| crystal | space group | experiment | functional | result |
|---|---|---|---|---|
| AcRu4P12 | Im-3 | - | r2SCAN | volume 15.7 Å^3/atom |
| PtTl$_{2}$SiS$_{4}$ | #140 | - | HSE06 | calculated smallest direct band-gap energy E$_{g}$,dir 1.53 eV |
| HoKS$_{2}$ | #194 | - | r²SCAN+rVV10 | formation energy per atom -2.20 eV per atom |
| SrAgO$_{2}$ | #123 | - | r²SCAN+rVV10, for the best-conducting or the mean polarisation | photon energy for an interband contribution of 1 to the imaginary permittivity (light polarized along the best-conducting direction or polarization-averaged) 2.21 eV; lowest plasmon energy for the electric field along the most conductive direction or averaged over directions 2.33 eV |
| Mo$_{2}$Hg$_{2}$O$_{7}$ | #2 | - | r²SCAN with independent particles and HSE06's gap | independent-particle electronic dielectric constant 5.79; spread in the absorption edge across light polarizations 0.50 eV; photovoltaic efficiency limit for an absorber thickness of 500 nm 4.6 %; optical absorption coefficient α at 589 nm 0.00 per μm |
| Rh$_{2}$O$_{3}$ | #60 | Rh2O3 (I, R-3c): band gap = 1.4 eV | HSE06 | calculated band gap 2.54 eV |
| Ba$_{11}$Sb$_{3}$Te$_{5}$F$_{21}$ | #156 | - | HSE06+D3 | calculated smallest direct band-gap energy E$_{g}$,dir 0.94 eV; crystal density 5.48 g/cm^3; decomposition energy ΔE$_{d}$ (compound minus competing phases) 37 meV atom⁻¹ |
| ThLaN$_{2}$I | #107 | - | r²SCAN+rVV10 | net spin moment 0.00 Bohr magnetons per atom |
| NaCaCu2O4 | Amm2 | - | r²SCAN, from the Fermi surface | average unscreened plasma frequency 2.99 eV |
| CoFeZr | #74 | - | r2SCAN | volume 14.4 Å^3/atom |
| Li$_{7}$B$_{2}$ | #187 | - | r2SCAN | room-temperature resistivity 12.9 micro-ohm cm |
| ZrAg$_{2}$Br$_{6}$ | #163 | - | r2SCAN | ε$_{∞}$ (r2SCAN) 4.88 |
| In$_{2}$Mg$_{5}$BaTe | #139 | - | r²SCAN+rVV10, from the optical spectrum | plasma frequency of the conduction electrons 4.71 eV |
| BaGe$_{2}$P$_{2}$ | #105 | density = 4.6 g/cm³ (single crystal, measured density) | r2SCAN | crystal density 4.57 g/cm^3; decomposition energy ΔE$_{d}$ (compound minus competing phases) -21 meV atom⁻¹; cohesive energy 3.94 eV per atom |
| Ta$_{2}$Ti$_{3}$Sb | #123 | - | r2SCAN | net spin moment 0.00 Bohr magnetons per atom |
| Al$_{2}$Ru$_{3}$Si$_{2}$ | #139 | - | r2SCAN | formation energy per atom -0.65 eV per atom |